First-principles data

## monoclinic ScGaInAlO6 [#8]
GGA-PBE results
alloy formation enthalpy from the Cm parent compounds Sc2InAlO6 and Ga2InAlO6: -48.91 meV atom⁻¹